DFT results

crystal	space group	system	theory	remark	result
(001) Ru4Ni surface	Immm, #71	film 6.5 angstroms in thickness	HISS	-	electronic density of states near the Fermi level (within about 0.2 eV) 0.566 states/eV per atom
Ra2ZrO4	I4/mmm	(001) surface, 13.8 Å film	r2SCAN+rVV10	-	ionization potential 3.62 eV
TaPd9Sb2	P4/mmm, #123	neutral tantalum-on-palladium antisite defect (Ta_Pd) (site 4 of 4), 24 atoms per supercell	r2SCAN-L	-	electronic density of states near the Fermi level (within about 0.4 eV) 0.538 states/eV per atom
KFeCl4	P21/c	-	DFT-PBEsol	without LO-TO splitting	highest Γ-point phonon frequency 387 1/cm